- TlCd (P4/nmm): r²SCAN+rVV10 ΔHf 0.04 eV/atom
- Al3Fe14Dy2 (R-3m): r²SCAN+DMFT at 600 K with a fixed double counting relative change in ρ at one-tenth of the assumed scattering rate 4 %, paramagnetic-state electron thermal conductivity at 600 K from dynamical mean-field theory 9.9 W m-1 K-1
- BaCd (Pm-3m): r²SCAN+rVV10 volume per atom 37.0 Å³/atom
- Fe4TaHf (P-3m1), (11-20) face: r²SCAN+rVV10 γ_surf 3.09 J/m²